With RPBE, we obtain for H adatom on clean Mo(110) (surface coverage 0.89 /nm²) a closest bonding distance of adsorbate H to surface Mo of 1.94 Å.